Calculated properties

ZrSnSi2O8 (I-4, No. 82), -1.5% biaxial strain in the (001) plane by HSE06+BSE => binding energy of the lowest direct exciton 0.625 eV, energy of the lowest bright exciton 4.365 eV, onset of strong absorption (10 per μm) 4.271 eV, reflectance at 589 nm 11.72 %, refractive index at 589 nm 2.041
CmCl3 (P63/m), +2.4% shear strain between [11-20] and [1-100] by HSE06+BSE (remark: doubtful) => binding energy of the lowest direct exciton 1.012 eV, energy of the lowest bright exciton 4.856 eV, refractive index at 589 nm with excitons 2.018
ramsdellite titania, +2% biaxial strain in the (100) plane, other dimensions held by G0W0+BSE => binding energy of the lowest direct exciton 0.565 eV, energy of the lowest bright exciton 3.554 eV, refractive index at 589 nm with excitons 2.493 [experiment: unstrained TiO2 (anatase, I41/amd): refractive index = 2.52; unstrained TiO2 (rutile, P42/mnm): exciton binding energy = 6 meV]
CsKI2O6 (Pm, No. 6), +1.5% biaxial strain in the (001) plane, other dimensions held by HSE06+BSE => binding energy of the lowest direct exciton 0.885 eV, energy of the lowest bright exciton 3.491 eV, refractive index at 589 nm with excitons 1.906
sulphur (C2/c, No. 15), +4.5% shear strain between [010] and [001] by HSE06+BSE => binding energy of the lowest direct exciton 0.670 eV, energy of the lowest bright exciton 2.467 eV
In3VO7 (R3m, No. 160) by G0W0+BSE => binding energy of the lowest direct exciton 0.831 eV, refractive index at 589 nm with excitons 2.077
C8H26Al2N4 (P-1, No. 2), at 4.5 GPa by G0W0+BSE => binding energy of the lowest direct exciton 0.832 eV, energy of the lowest bright exciton 5.419 eV, refractive index at 589 nm with excitons 1.776
Na2ZnBr4 (Cmmm), +2% biaxial strain in the (001) plane, other dimensions held by HSE06+BSE => binding energy of the lowest direct exciton 0.949 eV, energy of the lowest bright exciton 3.716 eV, refractive index at 589 nm with excitons 1.968
Ba2LaNbO6 (C2/m, No. 12), +1.5% uniaxial strain along [010] by HSE06+BSE (remark: doubtful) => binding energy of the lowest direct exciton 0.623 eV, refractive index at 589 nm with excitons 2.231
Sr2ZnO2Cl2 (C2/m, No. 12) by HSE06+BSE => binding energy of the lowest direct exciton 1.240 eV, energy of the lowest bright exciton 4.835 eV, refractive index at 589 nm with excitons 1.908
C6F4Br2 (P2_1/c, No. 14) by HSE06+BSE => binding energy of the lowest direct exciton 1.573 eV, refractive index at 589 nm with excitons 1.862
Lu2ScAuO6 (P-1, No. 2) by HSE06+BSE (remark: doubtful) => binding energy of the lowest direct exciton 1.401 eV
krypton (Fm-3m, No. 225) by HSE06+BSE => binding energy of the lowest direct exciton 2.060 eV, energy of the lowest bright exciton 6.584 eV, refractive index at 589 nm with excitons 1.471 [experiment: Kr (solid, Fm-3m): exciton binding energy = 1.53 eV (depends on the exciton model applied), refractive index = 1.346 (at 546.1 nm, solid at the triple point)]
CIP (Pmmn) by HSE06+BSE => binding energy of the lowest direct exciton 2.311 eV, energy of the lowest bright exciton 3.187 eV
ecandrewsite (zinc metatitanate), +2% biaxial strain in the (0001) plane by HSE06+BSE => binding energy of the lowest direct exciton 0.438 eV, energy of the lowest bright exciton 4.367 eV, refractive index at 589 nm with excitons 2.415
CS2 (R-3m) by HSE06+BSE => binding energy of the lowest direct exciton 3.069 eV, energy of the lowest bright exciton 3.295 eV
BaSF6 (C2, No. 5) by HSE06+BSE => binding energy of the lowest direct exciton 2.195 eV, energy of the lowest bright exciton 3.901 eV, onset of strong absorption (10 per μm) 3.744 eV, reflectance at 589 nm 6.978 %, refractive index at 589 nm 1.718
LaHI2 (R3m) by HSE06+BSE (remark: doubtful) => binding energy of the lowest direct exciton 0.478 eV, energy of the lowest bright exciton 3.535 eV, refractive index at 589 nm with excitons 2.423
AgSnGaF6 (P3) by HSE06+BSE => binding energy of the lowest direct exciton 2.107 eV, energy of the lowest bright exciton 4.490 eV, refractive index at 589 nm with excitons 1.911
Ba3Sc4O9 (R-3, No. 148), -1% biaxial strain in the (0001) plane by HSE06+BSE (remark: doubtful: the cell's symmetry or starting geometry may have kept it from a lower structure) => binding energy of the lowest direct exciton 0.572 eV
AlNbO4 (P2/c) by HSE06+BSE => binding energy of the lowest direct exciton 0.869 eV, energy of the lowest bright exciton 4.074 eV, refractive index at 589 nm with excitons 2.240
BaMgLaTaO6 (F-43m, No. 216) by HSE06+BSE (remark: doubtful) => binding energy of the lowest direct exciton 0.661 eV, energy of the lowest bright exciton 4.671 eV, refractive index at 589 nm with excitons 2.208
NaAlSiS4 (I-4, No. 82) by HSE06+BSE => binding energy of the lowest direct exciton 0.831 eV, energy of the lowest bright exciton 4.339 eV, refractive index at 589 nm with excitons 2.284
xenon (P6_3/mmc, No. 194), -3.6% biaxial strain in the (0001) plane, other dimensions held by HSE06+BSE => binding energy of the lowest direct exciton 1.350 eV, energy of the lowest bright exciton 6.009 eV, refractive index at 589 nm with excitons 1.611 [experiment: unstrained Xe (fcc, Fm-3m): exciton binding energy = 1.02 eV (Wannier series Rydberg, fitted for n >= 2); unstrained Xe (solid, Fm-3m): refractive index = 1.49 (at 488 nm, 60 K)]
C6H16O4P2 (P-1), at 8 GPa by HSE06+BSE => binding energy of the lowest direct exciton 0.665 eV, refractive index at 589 nm with excitons 1.970
hexagonal lanthanum(III) oxide (P-3m1, No. 164), +5.4% shear strain between [11-20] and [1-100] by HSE06+BSE (remark: doubtful) => binding energy of the lowest direct exciton 0.486 eV, refractive index at 589 nm with excitons 2.201 [experiment: unstrained La2O3 (P-3m1): refractive index = 2.03 (at 589 nm, only one index listed)]
Ca2Zr3O8 (C2/m, No. 12) by HSE06+BSE => binding energy of the lowest direct exciton 0.793 eV, energy of the lowest bright exciton 4.831 eV, refractive index at 589 nm with excitons 2.050
barium fluoride (P4/nmm, No. 129), -1% uniaxial strain along [110] by HSE06+BSE => binding energy of the lowest direct exciton 1.196 eV, energy of the lowest bright exciton 7.278 eV, refractive index at 589 nm with excitons 1.659 [experiment: unstrained BaF2 (Fm-3m): refractive index = 1.4 (at 10000 nm)]
HfTi2GeO8 (Cmmm, No. 65) by HSE06+BSE => binding energy of the lowest direct exciton 0.500 eV, refractive index at 589 nm with excitons 2.365
Li8SnPbO8 (Amm2, No. 38) by G0W0+BSE => binding energy of the lowest direct exciton 1.145 eV, energy of the lowest bright exciton 3.094 eV, refractive index at 589 nm with excitons 1.933
C10H6F6N2O2 (P-1, No. 2) by G0W0+BSE => binding energy of the lowest direct exciton 1.853 eV, energy of the lowest bright exciton 4.390 eV, refractive index at 589 nm with excitons 1.688
C6H8O4 (P1, No. 1), +3.6% biaxial strain in the (010) plane by HSE06+BSE => binding energy of the lowest direct exciton 2.705 eV, energy of the lowest bright exciton 4.169 eV